the reaction HCl* → Cl* + H* on Mo(110) precovered with 8.0 Cl per nm², 1.12 nm² cell
functional: harmonic transition-state theory on rev-vdW-DF2
remark: this method missed its lab check on clean surfaces' barriers; the layer rearranges into a higher form than its reference, and a lower one may exist; any barrier to entering the layer is left out; the saddle is mainly another motion than the bond's breaking
log10 of the reactive sticking coefficient at 300 °C, neglecting site blocking by the layer: -4.1

monoclinic hafnium(IV) oxide (space group P21/c, no. 14), interstitial O (O_{i}), charge -1, spin 1/2, about C1 symmetry, nucleus: Hf with 8 O at 2.05 to 2.37 Å, 2.35 Å from the atom with the most spin
functional: PBEsol on HSE06 geometries
remark: this charge is never the stable one
integrated spin magnetization in the atom's Voronoi volume: -0.003 electrons

In-Ga-Zn oxide (amorphous, 2:3:1 metal atomic ratio), O atom (bonded to 1 In and 2 Ga; 2.57 Å from the defect) at an O vacancy (charge +2; the missing O was bonded to 1 In and 2 Ga; nearest metals In at 2.1 Å, Ga at 2.3 Å, Ga at 2.5 Å, Ga at 2.6 Å and Ga at 3.5 Å)
functional: DFT-r2SCAN
remark: such values missed their lab check; a learned potential made the glass
oxygen-17 quadrupolar coupling C_Q: 4.27 MHz
η_Q: 0.80

beta-trisilicon tetranitride (space group P63/m, no. 176), B-on-Si substitution adjacent to an O-on-N substitution (BSi–ON), charge 0, on the N site with 3 Si at 1.73 Å, atom: Si with 1 O at 1.65 Å and 3 N at 1.73 Å, 1.6 Å from the defect
functional: DFT-r2SCAN
QTAIM atomic charge of Si in the ground state: 3.12 e
defect-induced change in the Bader charge on silicon: 0.04 e

CH3CHCHC on the (211) surface of rhodium
functional: r²SCAN+rVV10//rev-vdW-DF2
remark: the same calculation in rev-vdW-DF2 missed its lab check; the slab's lower magnetic state isn't used
formation energy with CH4(g) and H2(g) as reference states: 2.76 eV

alpha-aluminum(III) oxide (space group R-3c, no. 167), N-on-O substitution adjacent to a vacant O site (NO–VO), charge +2, spin 1/2, about C1 symmetry, nucleus: Al with 5 O at 1.86 to 1.97 Å and 1 N at 2.00 Å, 2.0 Å from the atom with the most spin
functional: PBEsol on HSE06 geometries
e²qQ/h of ²⁷Al: -1.49 MHz
integrated spin magnetization in the atom's Voronoi volume: 0.007 electrons

In4AsP3 (space group P-43m), interstitial Cr, an ordered alloy
functional: r²SCAN+rVV10
remark: a lower state may be missing
number of unpaired spins in charge state +2: 4
number of unpaired spins in charge state +1: 5
on-site magnetic moment of Cr in the +2 charge state, integrated over the PAW sphere: 3.28 μB
on-site magnetic moment of Cr in the +1 charge state, integrated over the PAW sphere: 3.62 μB

carborundum (SiC) (space group F-43m, no. 216), C vacancy at the Si core of the Lomer edge dislocation, Burgers vector 1/2⟨110⟩, line along ⟨110⟩, glide plane (001), core structure: 5/7 ring, one defect per 12.3 Å of line
functional: HSE06 on r²SCAN geometries
remark: the same calculation in r2SCAN missed its lab check in Si; the crystal between the cell's cores is strongly sheared
dislocation binding energy of the defect with charge +2, positive if attractive: 1.54 eV
dislocation binding energy of the defect with charge +1, positive if attractive: 1.83 eV
dislocation binding energy of the defect with charge 0, positive if attractive: 2.27 eV

InGaZnO4 quenched into the amorphous state at 270 K ps⁻¹, Zn atom (bonded to 5 O; to 4 O without the defect; 3.70 Å from the defect) at an O vacancy (charge +2; the missing O was bonded to 1 In and 2 Ga; nearest metals Ga at 1.6 Å, Ga at 2.1 Å, In at 2.3 Å, In at 3.3 Å and Zn at 3.6 Å)
functional: DFT-r2SCAN
remark: not checked against measurements; a learned potential made the glass; includes a lasting rearrangement of the glass; without the cell's charged background, about 0.2 eV higher per unit of positive charge; with the core hole its sign may differ
initial-state Zn 1s core-level binding energy shift relative to the Zn average in the defect-free film: 0.00 eV
initial-state Zn 1s core-level binding energy shift relative to the same atom in the defect-free structure: -0.03 eV

diamond (carbon), B-vacancy complex (BC–VC), global-minimum configuration found for each charge state
functional: DFT-r2SCAN
lowest principal value of the elastic dipole tensor for q = -1, E_F = E_VBM (positive = expansive): -8.1 eV
middle of the three eigenvalues of the elastic dipole P, charge state q = -1, Fermi level pinned at the VBM, P > 0 for expansion: 9.3 eV
largest elastic dipole eigenvalue at charge -1, Fermi energy at the valence-band maximum (positive if the lattice expands): 9.3 eV

a free-standing (011) film of 8 cation layers cut from monoclinic (P21/c) ZrO2, with 5 H2O taken up on each face per 38 Å² cell
functional: r²SCAN on r²SCAN+rVV10 geometries
remark: the same calculation in r2SCAN+rVV10 missed its lab check
γ_surf (mean of both faces, relative to the crystal and free H2O at 0 K): -0.79 J/m2
total-energy change on adsorption per H2O added to the pristine slab (negative if stabilizing): -1.127 eV

orthorhombic Pca2_1 ZrO2 with Al and Si on 6.25% and 3.12% of the cation sites and compensating V_O on 1.56% of the O sites, at zero stress, single quasirandom Zr29Al2SiO63 supercell without domain walls, tensor axes: 1 long axis, 3 along P (P = 0 in fluorite)
functional: DFT-r2SCAN
remark: not checked against measurements; the polar phase is strongly distorted
stress-form piezoelectric constant (e33): -1.21 C/m2
stress-form piezoelectric constant (e31): -1.11 C/m2
stress-form piezoelectric constant (e32): -1.56 C/m2
stress-form piezoelectric constant (e15): -0.25 C/m2
stress-form piezoelectric constant (e24): 0.95 C/m2

O⁻ production by DEA to gas-phase MoOFCl with MoFCl as the neutral fragment
functional: ωB97M-V//ωB97X-D3(BJ)
remark: not checked against measurements
thermochemical onset at 0 K: 5.12 eV

isolated neutral Be–Br atom pair, lowest potential curve found, separated-atom asymptote set to zero
functional: scalar-relativistic MP2
remark: not checked against measurements
E_int at R = 0.35 Å: 856.1 eV
E_int at R = 0.4 Å: 623.3 eV
E_int at R = 0.45 Å: 455.3 eV
E_int at R = 0.5 Å: 336.2 eV
E_int at R = 0.6 Å: 192.8 eV
E_int at R = 0.7 Å: 118.6 eV

amorphous Ta2O5 with 4.7 OH per nm², reaction [C4H9O3P]H* + MoO2Cl2 → [C4H9O3P]MoO2Cl* + HCl at a full inhibitor layer of butylphosphonic acid (bound by BuPO3H2 + OH* → PC4H10O3* + H2O; 4.7 per nm²), 1.27 nm² cell
functional: ωB97M-V//r²SCAN+rVV10
remark: not checked against measurements; one patch of a glass that a learned potential made; the slab has a lower form
transition-state energy referenced to the reactants at infinite separation: 0.24 eV
activation energy E_a referenced to the adsorbed state: 0.78 eV
adsorbed-product state energy with respect to the isolated reactants: 0.18 eV
overall reaction energy, separated reactants to separated products: -0.08 eV

gaseous HfF4(CO)⁺, doublet, in loosely held pieces, cation of: carbonyltetrafluorohafnium
functional: ωB97X-D3(BJ)
remark: DFT may falsely share the charge between the ion's pieces
Hirshfeld atomic charge of Hf: 1.23 e
lowest F Hirshfeld atomic charge: -0.21 e
highest Hirshfeld charge on any F atom: -0.03 e
Hirshfeld spin population ρ_spin(Hf): 0.02
minimum stockholder (Hirshfeld) spin population at an individual F atom: 0.00
maximum Hirshfeld atomic spin population for F: 0.23

In-Ga-Zn oxide (amorphous, 5:1:6 metal atomic ratio), O atom (bonded to 1 In and 3 Zn at 1.95 to 2.13 Å), non-defective cell, melt-quench realization 1
functional: LAK on r²SCAN geometries
remark: such values missed their lab check; a learned potential made the glass
oxygen-17 quadrupolar coupling C_Q: -2.88 MHz

H/Si(110) surface, H-covered everywhere but the reaction site, reaction Cl* + H* → HCl(g) (recombinative desorption) at two bonded surface atoms (Si-Cl and Ge-H), 1.25 nm² supercell
functional: r²SCAN+rVV10
remark: this method missed its lab check on barriers
forward reaction barrier, E_a,fwd: 2.44 eV
reverse activation barrier measured from the adsorbed final state: 0.04 eV
overall reaction barrier, maximum energy rise from any state to a subsequent state, including product desorption: 2.69 eV

reaction Rh(cyclo[CCHCHCHCH])(CO)2* → Rh(CO)2* + cyclo[CCHCHCHCH]* on Si-terminated MnP-type RhSi(011) (axes b < a < c)
functional: RPBE//rev-vdW-DF2
activation energy from the adsorbed reactant: 0.64 eV

reaction CH3NC(CH3)NCH2* + O* → CH3NC(CH3)NCH* + OH* on the Ru(0001) surface
functional: r²SCAN+rVV10//rev-vdW-DF2
remark: not checked against measurements
ΔE_r (each adsorbed species calculated separately): 0.58 eV

substitutional Cl at the O site in a-InGaZnO with In:Ga:Zn = 3:1:1, averaged over sites
functional: HSE06 (relaxed in HSE06)
remark: a learned potential made the glass; not checked against measurements; some sites trap no further electrons; some of its traps are shallow in r2SCAN, and may ionise in a larger cell
(-/+) level's depth below the conduction band minimum: -0.98 eV

gaseous GaH(NMe2)2, name: bis(dimethylamido)hydridogallium
functional: ωB97M-V//ωB97X-D3(BJ)
remark: the ion is at best metastable
Ga-centred 4p character of the orbital holding the additional electron in the structurally relaxed anion: 56 %
Ga-centred 4s character of the orbital holding the additional electron in the structurally relaxed anion: 17 %
N-centred 2p character of the orbital holding the additional electron in the structurally relaxed anion: 12 %
H-centred 1s character of the orbital holding the additional electron in the structurally relaxed anion: 9 %
proportion of the additional electron's orbital in the relaxed negative ion not described by the free atoms' occupied shells: 4 %
√⟨r²⟩ of the excess-electron orbital at the anion's equilibrium structure: 2.2 Å

TiN(111) slab capped by a complete O plane in place of the next N plane, with one O–H bond per three capping O atoms, C atom (in C8H27MoN4; bonded to 3 H and N; one of 8 alike) of reacted Mo(NMe2)4 (turned into C8H27MoN4 (with H3 from the slab, on O)), adsorbed at an areal density of 1.08/nm²
functional: r²SCAN+rVV10
remark: an idealized termination; other products may be lower
shortest C–H bond length: 1.09 Å
largest bond length d(C–H): 1.10 Å
interatomic distance between bonded C and N atoms: 1.48 Å
Δz above the uppermost heavy atom of the adsorbate-free surface: 2.8 Å

perovskite phase of LaAlO3, (001) film at +3% biaxial strain, space group Imma, pseudocubic axes a ≤ b, single domain at 0 K and fixed strain
functional: DFT (LDA)
remark: not checked against measurements
Tr(ε_static)/3: 30.6
static ε_r perpendicular to the film surface: 23.2
static dielectric constant along a: 34.2
static ε_r along b: 34.3
c-axis static κ: 23.2